DFT results

compound  case  method  remark  result
silver interstitial in amorphous WSi$_2$  initial guess: largest voids, structure relaxed, mean across sites  r²SCAN  this method missed its lab check; a learned potential made the glass; other atoms move most in some hops; single hops understate the barrier to diffusion  single-hop diffusion barrier, easiest hop 1.43 eV; solution energy at the easiest hop's saddle against bulk Ag 2.28 eV
an extra Ir atom in amorphous W36Si14N50  relaxed from the largest voids, mean over sites  r²SCAN  this method missed its lab check; a learned potential made the glass; other atoms move most in some hops; the glass settled further at some sites; single hops understate the barrier to diffusion  single-hop diffusion barrier, easiest hop 1.23 eV; solution energy at the easiest hop's saddle against bulk Ir 1.86 eV
aluminum interstitial in amorphous W$_{50}$Si$_{20}$N$_{30}$  initial guess: largest voids, structure relaxed, mean across sites  PBEsol on r²SCAN geometries  the same calculation in r2SCAN missed its lab check; a learned potential made the glass; the glass settled further at some sites; single hops understate the barrier to diffusion  single-hop diffusion barrier, easiest hop 1.30 eV; solution energy at the easiest hop's saddle against bulk Al 0.99 eV
rhodium interstitial in amorphous TaC  initial guess: largest voids, structure relaxed, mean across sites  PBEsol on r²SCAN geometries  the same calculation in r2SCAN missed its lab check; a learned potential made the glass; the glass settled further at some sites; other atoms move most in some hops; single hops understate the barrier to diffusion  single-hop diffusion barrier, easiest hop 2.00 eV; solution energy at the easiest hop's saddle against bulk Rh 0.65 eV
an extra Rh atom in amorphous Ti42Si8N50  relaxed from the largest voids, mean over sites  r²SCAN  this method missed its lab check; a learned potential made the glass; single hops understate the barrier to diffusion  single-hop diffusion barrier, easiest hop 0.94 eV; solution energy at the easiest hop's saddle against bulk Rh 1.15 eV
an extra Al atom in amorphous Ru37Ta37N26  relaxed from the largest voids, mean over sites  r²SCAN  this method missed its lab check; a learned potential made the glass; single hops understate the barrier to diffusion  single-hop diffusion barrier, easiest hop 1.41 eV; solution energy at the easiest hop's saddle against bulk Al 1.43 eV
zinc interstitial in amorphous Ta$_{36}$Si$_{14}$N$_{50}$  initial guess: largest voids, structure relaxed, mean across sites  PBEsol on r²SCAN geometries  the same calculation in r2SCAN missed its lab check; a learned potential made the glass; other atoms move most in some hops; the glass settled further at some sites; a lower path may be missing; single hops understate the barrier to diffusion  single-hop diffusion barrier, easiest hop 1.36 eV; solution energy at the easiest hop's saddle against bulk Zn 1.94 eV
an extra W atom in amorphous Cu50Ta50  relaxed from the largest voids, mean over sites  RPBE on r²SCAN geometries  the same calculation in r2SCAN missed its lab check; a learned potential made the glass; single hops understate the barrier to diffusion  single-hop diffusion barrier, easiest hop 1.15 eV
an extra Zr atom in amorphous W2N  relaxed from the largest voids, mean over sites  RPBE on r²SCAN geometries  the same calculation in r2SCAN missed its lab check; a learned potential made the glass; single hops understate the barrier to diffusion  single-hop diffusion barrier, easiest hop 2.10 eV; solution energy at the easiest hop's saddle against bulk Zr 0.80 eV
antimony interstitial in amorphous Ta$_{36}$Si$_{14}$N$_{50}$  initial guess: largest voids, structure relaxed, mean across sites  PBEsol on r²SCAN geometries  the same calculation in r2SCAN missed its lab check; a learned potential made the glass; the glass settled further at some sites; other atoms move most in some hops; single hops understate the barrier to diffusion  single-hop diffusion barrier, easiest hop 1.70 eV; solution energy at the easiest hop's saddle against bulk Sb 3.29 eV
an extra Ru atom in amorphous Ta50Si20N30  relaxed from the largest voids, mean over sites  PBEsol on r²SCAN geometries  the same calculation in r2SCAN missed its lab check; a learned potential made the glass; single hops understate the barrier to diffusion  single-hop diffusion barrier, easiest hop 1.28 eV; solution energy at the easiest hop's saddle against bulk Ru 1.07 eV
aluminum interstitial in amorphous Ta$_{36}$Si$_{14}$N$_{50}$  initial guess: largest voids, structure relaxed, mean across sites  PBEsol on r²SCAN geometries  the same calculation in r2SCAN missed its lab check; a learned potential made the glass; the glass settled further at some sites; single hops understate the barrier to diffusion  single-hop diffusion barrier, easiest hop 1.37 eV; solution energy at the easiest hop's saddle against bulk Al 0.59 eV
bismuth interstitial in amorphous Ta$_2$N  initial guess: largest voids, structure relaxed, mean across sites  PBEsol on r²SCAN geometries  the same calculation in r2SCAN missed its lab check; a learned potential made the glass; the glass settled further at some sites; single hops understate the barrier to diffusion  single-hop diffusion barrier, easiest hop 2.74 eV; solution energy at the easiest hop's saddle against bulk Bi 3.51 eV
aluminum interstitial in amorphous Ti$_{35}$Al$_{15}$N$_{50}$  initial guess: largest voids, structure relaxed, mean across sites  r²SCAN  this method missed its lab check; a learned potential made the glass; single hops understate the barrier to diffusion  single-hop diffusion barrier, easiest hop 1.24 eV; solution energy at the easiest hop's saddle against bulk Al 1.69 eV
yttrium interstitial in amorphous TaN  initial guess: largest voids, structure relaxed, mean across sites  PBEsol on r²SCAN geometries  the same calculation in r2SCAN missed its lab check; a learned potential made the glass; single hops understate the barrier to diffusion  single-hop diffusion barrier, easiest hop 2.87 eV; solution energy at the easiest hop's saddle against bulk Y 1.35 eV
zinc interstitial in amorphous TaC  initial guess: largest voids, structure relaxed, mean across sites  PBEsol on r²SCAN geometries  the same calculation in r2SCAN missed its lab check; a learned potential made the glass; the glass settled further at some sites; other atoms move most in some hops; single hops understate the barrier to diffusion  single-hop diffusion barrier, easiest hop 1.75 eV; solution energy at the easiest hop's saddle against bulk Zn 1.69 eV
tin interstitial in amorphous Ru$_{37}$Ta$_{37}$N$_{26}$  initial guess: largest voids, structure relaxed, mean across sites  PBEsol on r²SCAN geometries  the same calculation in r2SCAN missed its lab check; a learned potential made the glass; other atoms move most in some hops; single hops understate the barrier to diffusion  single-hop diffusion barrier, easiest hop 2.29 eV; solution energy at the easiest hop's saddle against bulk Sn 3.82 eV
aluminum interstitial in amorphous W$_4$N  initial guess: largest voids, structure relaxed, mean across sites  r²SCAN  this method missed its lab check; a learned potential made the glass; other atoms move most in some hops; single hops understate the barrier to diffusion  single-hop diffusion barrier, easiest hop 1.28 eV; solution energy at the easiest hop's saddle against bulk Al 1.86 eV
aluminum interstitial in amorphous NbN  initial guess: largest voids, structure relaxed, mean across sites  r²SCAN  this method missed its lab check; a learned potential made the glass; the glass settled further at some sites; single hops understate the barrier to diffusion  single-hop diffusion barrier, easiest hop 1.64 eV; solution energy at the easiest hop's saddle against bulk Al 1.53 eV
rhodium interstitial in amorphous TiSi  initial guess: largest voids, structure relaxed, mean across sites  RPBE on r²SCAN geometries  the same calculation in r2SCAN missed its lab check; a learned potential made the glass; other atoms move most in some hops; single hops understate the barrier to diffusion  single-hop diffusion barrier, easiest hop 1.52 eV; solution energy at the easiest hop's saddle against bulk Rh 0.18 eV
tantalum interstitial in amorphous W$_2$N  initial guess: largest voids, structure relaxed, mean across sites  RPBE on r²SCAN geometries  the same calculation in r2SCAN missed its lab check; a learned potential made the glass; the glass settled further at some sites; a lower path may be missing; some hops end in hardly any well; other atoms move most in some hops; single hops understate the barrier to diffusion  single-hop diffusion barrier, easiest hop 1.64 eV; solution energy at the easiest hop's saddle against bulk Ta 1.32 eV
an extra Rh atom in amorphous Ru70Ta30  relaxed from the largest voids, mean over sites  RPBE on r²SCAN geometries  the same calculation in r2SCAN missed its lab check; a learned potential made the glass; other atoms move most in some hops; single hops understate the barrier to diffusion  single-hop diffusion barrier, easiest hop 1.68 eV
an extra Ag atom in amorphous Ru37Ta37N26  relaxed from the largest voids, mean over sites  PBEsol on r²SCAN geometries  the same calculation in r2SCAN missed its lab check; a learned potential made the glass; single hops understate the barrier to diffusion  single-hop diffusion barrier, easiest hop 1.55 eV; solution energy at the easiest hop's saddle against bulk Ag 3.59 eV
hafnium interstitial in amorphous Ta$_4$N$_5$  initial guess: largest voids, structure relaxed, mean across sites  PBEsol on r²SCAN geometries  the same calculation in r2SCAN missed its lab check; a learned potential made the glass; the glass settled further at some sites; some hops don't start from their lowest state; some hops end in hardly any well; single hops understate the barrier to diffusion  single-hop diffusion barrier, easiest hop 1.86 eV; solution energy at the easiest hop's saddle against bulk Hf 0.18 eV
ruthenium interstitial in amorphous Ru$_{80}$P$_{20}$  initial guess: largest voids, structure relaxed, mean across sites  PBEsol on r²SCAN geometries  the same calculation in r2SCAN missed its lab check; a learned potential made the glass; single hops understate the barrier to diffusion  single-hop diffusion barrier, easiest hop 1.51 eV
vanadium interstitial in amorphous WN  initial guess: largest voids, structure relaxed, mean across sites  RPBE on r²SCAN geometries  the same calculation in r2SCAN missed its lab check; a learned potential made the glass; single hops understate the barrier to diffusion  single-hop diffusion barrier, easiest hop 1.29 eV; solution energy at the easiest hop's saddle against bulk V 0.53 eV
an extra Mo atom in amorphous Ta4N  relaxed from the largest voids, mean over sites  r²SCAN  this method missed its lab check; a learned potential made the glass; other atoms move most in some hops; single hops understate the barrier to diffusion  single-hop diffusion barrier, easiest hop 2.05 eV; solution energy at the easiest hop's saddle against bulk Mo 2.49 eV
ruthenium interstitial in amorphous Ta$_{40}$W$_{35}$Si$_{25}$  initial guess: largest voids, structure relaxed, mean across sites  r²SCAN  this method missed its lab check; a learned potential made the glass; other atoms move most in some hops; the glass settled further at some sites; single hops understate the barrier to diffusion  single-hop diffusion barrier, easiest hop 1.38 eV; solution energy at the easiest hop's saddle against bulk Ru 1.31 eV
molybdenum interstitial in amorphous ZrB$_2$  initial guess: largest voids, structure relaxed, mean across sites  PBEsol on r²SCAN geometries  the same calculation in r2SCAN missed its lab check; a learned potential made the glass; some hops end in hardly any well; single hops understate the barrier to diffusion  single-hop diffusion barrier, easiest hop 2.80 eV; solution energy at the easiest hop's saddle against bulk Mo 2.98 eV
aluminum interstitial in amorphous MoN  initial guess: largest voids, structure relaxed, mean across sites  RPBE on r²SCAN geometries  the same calculation in r2SCAN missed its lab check; a learned potential made the glass; other atoms move most in some hops; single hops understate the barrier to diffusion  single-hop diffusion barrier, easiest hop 1.54 eV; solution energy at the easiest hop's saddle against bulk Al 0.64 eV
vanadium interstitial in amorphous TiN  initial guess: largest voids, structure relaxed, mean across sites  r²SCAN  this method missed its lab check; a learned potential made the glass; the electronic state varies in some hops; single hops understate the barrier to diffusion  single-hop diffusion barrier, easiest hop 1.89 eV; solution energy at the easiest hop's saddle against bulk V 1.64 eV
an extra W atom in amorphous Ta2N  relaxed from the largest voids, mean over sites  r²SCAN  this method missed its lab check; a learned potential made the glass; the glass settled further at some sites; a lower path may be missing; single hops understate the barrier to diffusion  single-hop diffusion barrier, easiest hop 2.07 eV; solution energy at the easiest hop's saddle against bulk W 2.69 eV